Compound, Space group, System, Theory, Remark, Result
Ni3Fe(100), P4/nmm, d_slab = 7.3 Å, SOGGA, -, density of states within about 0.2 eV of the Fermi energy 1.419 states/eV per atom; spin polarization near EF -76.15 %; maximum site-projected spin moment 2.859 μB
YNiAl3(001), Pnma, d_slab = 21.1 Å, PBEsol, -, density of states within about 0.2 eV of the Fermi energy 0.435 states/eV per atom
Ti6ZnTe2(10-10), P-62m, d_slab = 18.3 Å, PBEsol, -, density of states within about 0.2 eV of the Fermi energy 1.120 states/eV per atom
Zr3PtCu2Al3, P-62m, -, r2SCAN+SOC, -, density of states within about 0.2 eV of the Fermi energy 0.442 states/eV per atom
Fe3GaAl, R-3m, "(10-11) surface, 4.2 Å film", PBEsol, -, density of states within about 0.2 eV of the Fermi energy 0.892 states/eV per atom; spin polarization near EF -38.98 %; maximum site-projected spin moment 2.166 μB
InSnBi(100), I4mm, d_slab = 5.4 Å, r²SCAN, doubtful, density of states within about 0.2 eV of the Fermi energy 0.415 states/eV per atom
B2 ZrCo, Pm-3m, "(110) surface, 11.1 Å film", PBEsol, not the ground state, density of states within about 0.2 eV of the Fermi energy 0.866 states/eV per atom; spin polarization near EF 1.16 %; maximum site-projected spin moment 0.148 μB
LaIrSbO, P4/nmm, "(100) surface, 10.5 Å film", vdW-DF-C09, -, density of states within about 0.2 eV of the Fermi energy 0.295 states/eV per atom
CsGaP(100), Immm, d_slab = 5.8 Å, r2SCAN+D3(BJ)-ATM+SOC, "doubtful: the run may have ended in a false, metastable or unconverged electronic or spin state", density of states within about 0.2 eV of the Fermi energy 0.824 states/eV per atom
Y2Cu6Al(11-20), P-3m1, d_slab = 10.7 Å, HSE06, -, density of states within about 0.2 eV of the Fermi energy 0.450 states/eV per atom
PdAu2Zn2(10-11), R-3m, d_slab = 10.8 Å, r²SCAN, -, density of states within about 0.2 eV of the Fermi energy 0.196 states/eV per atom
Ti2Si(10-10), P-62m, d_slab = 5.9 Å, HSE06, -, density of states within about 0.2 eV of the Fermi energy 0.918 states/eV per atom
Mg3WN3(001), Cmcm, d_slab = 8.9 Å, HSE06, -, density of states within about 0.2 eV of the Fermi energy 0.237 states/eV per atom
Au3InGaSb, -, "film, in (100) orientation,, around 8 Å in thickness, indices relative to the ordered structure's axes", PBEsol, -, density of states within about 0.2 eV of the Fermi energy 0.455 states/eV per atom
AlB2-type MgB2(10-11), -, d_slab = 6.3 Å, optB86b-vdW, -, density of states within about 0.2 eV of the Fermi energy 0.387 states/eV per atom
MoRuAl4(010), Cmmm, d_slab = 8.5 Å, PBEsol, -, density of states within about 0.2 eV of the Fermi energy 0.276 states/eV per atom
Sc2PdAg(110), P4/mmm, d_slab = 11.7 Å, vdW-DF3-opt2, "doubtful: the k-mesh, or the interpolation on it, may be too coarse", density of states within about 0.2 eV of the Fermi energy 0.871 states/eV per atom
Fe2CoNi(110), Pmmm, d_slab = 8.1 Å, PBEsol, -, density of states within about 0.2 eV of the Fermi energy 1.105 states/eV per atom; spin polarization near EF -57.27 %; maximum site-projected spin moment 2.721 μB
V2MnRu3, P4/mmm, -, PBEsol, not the ground state, density of states within about 0.2 eV of the Fermi energy 0.802 states/eV per atom; spin polarization near EF 22.23 %; maximum site-projected spin moment 3.410 μB
BaPdP, -, "film, in (11-20) orientation,, around 8 Å in thickness, indices relative to the ordered structure's axes", BEEF-vdW, -, density of states within about 0.2 eV of the Fermi energy 0.757 states/eV per atom
YCo2Zn, R3m, "(11-20) surface, 4.0 Å film", HISS, -, density of states within about 0.2 eV of the Fermi energy 0.243 states/eV per atom; spin polarization near EF 45.42 %; maximum site-projected spin moment 1.937 μB
Ag2Al, Cm, "(010) surface, 8.7 Å film", PBEsol, doubtful, density of states within about 0.2 eV of the Fermi energy 0.322 states/eV per atom
Rh2Zn4GeSi(11-20), P-6m2, d_slab = 8.1 Å, PBEsol, "doubtful: the cells may differ in a second way, such as a distortion that only some of them made, so their differences needn't come from the stated change", density of states within about 0.2 eV of the Fermi energy 0.282 states/eV per atom
VTe2, R3m, -, r2SCAN+D3(BJ)+SOC, -, density of states within about 0.2 eV of the Fermi energy 0.230 states/eV per atom; maximum site-projected spin moment 1.259 μB; maximum absolute local orbital moment 0.010 μB